{"compound": "ZnWF6", "space_group": "R-3", "system": "Fe substituting for W, 1 in 4", "method": "r²SCAN", "lattice parameter along the a axis [Å]": 5.094, "c-axis length [Å]": 13.96, "average distance from the dopant site to its 6 nearest neighbors [Å]": 1.951, "relative change in volume per atom [%]": 1.439}
{"compound": "NbCo4Ni", "space_group": "F-43m", "system": "neutral Nb-on-Co antisite, 24-atom cell", "method": "v2-sregTM", "DOS near EF (about ±0.4 eV) [states/eV per atom]": 1.194, "spin polarisation in the vicinity of the Fermi level [%]": -47.32, "total spin moment ms of the cell [μ_B]": 16.33, "largest single-site spin moment (m_max) [μ_B]": 1.415}
{"compound": "yttrium scandium aluminum nitride (Y2Sc5AlN8)", "space_group": "C2/m", "system": "P_N (next to 4 Sc and 2 Y), 1 in 16", "method": "HSE", "computed max. energy gap near EF [eV]": 0.888, "computed highest occupied to lowest unoccupied eigenvalue gap [eV]": 0.888}
{"compound": "intermetallic Ca2PdIn", "space_group": "P4/mmm", "system": "Hg_In, 1 in 8", "method": "GGA-PBEsol", "DOS near EF (about ±0.4 eV) [states/eV per atom]": 0.519}
{"compound": "BaV2F12", "space_group": "P1", "method": "rVV10", "average volume per atom [Å³/atom]": 14}
{"compound": "Bi4S2TeSeCl4", "space_group": "Cm", "method": "PET-OMAD-S+D3(BJ) (machine-learned potential)", "Voigt–Reuss–Hill shear modulus [GPa]": 14.26, "VRH-averaged elastic modulus E [GPa]": 36.96, "maximum phonon frequency at Γ (simulation cell) [1/cm]": 264.4, "ΔH_mix relative to Bi2STeCl2 (P3m1) and Bi2SSeCl2 (P3m1) [meV per atom]": 1.195, "Poisson's ratio from the Hill-averaged bulk and shear moduli": 0.296}
{"compound": "intermetallic HfTiCrIr", "space_group": "I4/mmm", "method": "optPBE-vdW", "net spin moment [μB/atom]": 0.2}
{"compound": "titanium telluride (Ti3Te5)", "space_group": "P-1", "system": "S_Te (site 4 of 5), 1 in 20", "method": "r²SCAN", "lattice parameter along the a axis [Å]": 6.674, "unit-cell parameter b [Å]": 7.517, "c-axis length [Å]": 9.297, "average distance from the dopant site to its 4 nearest neighbors [Å]": 2.490, "relative change in volume per atom [%]": -1.696}
{"compound": "cotunnite-type MnF2", "space_group": "Pnma", "system": "(001) surface, 6.9 Å film", "method": "r2SCAN+rVV10", "remark": "not the ground state; doubtful: the cells may differ in a second way, such as a distortion that only some of them made, so their differences needn't come from the stated change", "surface energy [J m⁻²]": 0.5}
{"compound": "intermetallic Mg7Sc", "space_group": "I4/mmm", "system": "neutral Sc_Mg (next to 10 Mg and 2 Sc), 72-atom cell", "method": "r²SCAN", "DOS near EF (about ±0.4 eV) [states/eV per atom]": 0.538}
{"compound": "CsRbPdSe2", "space_group": "Imm2", "system": "(010) surface, 19.0 Å film", "method": "GGA-PBEsol", "ionization energy [eV]": 3.9}
{"compound": "SnVWMoS8", "space_group": "Cm", "method": "rVV10", "formation enthalpy [eV atom⁻¹]": -0.7}
{"compound": "intermetallic Ti5Nb2Au", "space_group": "I4/mmm", "system": "neutral Va_Ti (next to 2 Au, 4 Nb and 2 Ti), 32-atom cell", "method": "HSE", "DOS near EF (about ±0.4 eV) [states/eV per atom]": 0.913}
{"compound": "Y2Sc5GaN8", "space_group": "C222", "system": "neutral N interstitial, 32-atom cell", "method": "r²SCAN", "remark": "doubtful: the result may have an error that comes from the set-up or the analysis", "largest single-site spin moment (m_max) [μ_B]": 0.222}
{"compound": "ordered PtTe0.375Se0.625", "space_group": "Cm", "method": "vdW-DF-cx", "DOS near EF (about ±0.4 eV) [states/eV per atom]": 0.472}
{"compound": "NiAuSn3", "space_group": "P21/c", "method": "GGA-PBEsol", "minimum optical phonon frequency ω_min at the Γ point (imaginary modes negative) [1/cm]": 36.65}
{"compound": "Zn2Cd3SSe4", "space_group": "R3m", "method": "HSE", "average volume per atom [Å³/atom]": 26}
{"compound": "NaCdAs", "space_group": "Pnma", "method": "r2SCAN+rVV10+SOC", "remark": "doubtful: it includes the strain energy of another functional's geometry", "formation enthalpy [eV atom⁻¹]": -0.5}
{"compound": "Cd7Se5Te2", "space_group": "I-4m2", "system": "neutral Te vacancy, 28-atom cell, from the pure elements", "method": "r2SCAN+rVV10", "remark": "doubtful: it includes the strain energy of another functional's geometry", "ΔEf [eV]": 2.8}
{"compound": "yttrium indium sulfide (YInS2)", "space_group": "R3m", "method": "vdW-DF3-opt2", "average volume per atom [Å³/atom]": 25}
{"compound": "SrCaMnSe3", "space_group": "Cmcm", "system": "Ag substituting for Mn, 1 in 6", "method": "r²SCAN", "remark": "not the ground state", "total spin moment ms of the cell [μ_B]": 24, "largest single-site spin moment (m_max) [μ_B]": 4.284}
{"compound": "zirconium indium nitride (Zr2InN)", "space_group": "P63/mmc", "system": "Al_In, 1 in 8", "method": "LDA", "remark": "doubtful: it includes the strain energy of another functional's geometry", "energy of substitution [eV]": 0.1}
{"compound": "niobium titanium carbide (Nb2Ti3C5)", "space_group": "C2/m", "system": "(1 1 0)-oriented surface, 8.7 Å film", "method": "r2SCAN+D3(BJ)-ATM", "DOS near EF (about ±0.2 eV) [states/eV per atom]": 0.311}
{"compound": "2H-WS2", "space_group": "P63/mmc", "system": "neutral Va_W, 24-atom cell", "method": "B3LYP", "remark": "doubtful", "computed max. energy gap near EF [eV]": 0.567, "computed highest occupied to lowest unoccupied eigenvalue gap [eV]": 0.567, "experiment": "undoped WS2 (2H, P63/mmc): band gap 1.35 eV (bulk)"}